DFT results

* Ta₂NbC₂(131) [#15]: DFT-r2SCAN E_vac − EF 3.79 eV
* Sr₄FeO₆ [#167]: DFT-r2SCAN average volume per atom 14.5 Å^3/atom
* Th2NiC2 [I4/mmm]: DFT-r2SCAN min ω_opt(Γ) 85 cm-1, highest Γ-point phonon frequency without LO–TO splitting 588 cm-1
* Mn₂Pd₅Sn(130) [#55]: r2SCAN+rVV10 surface energy γ 1.91 J/m2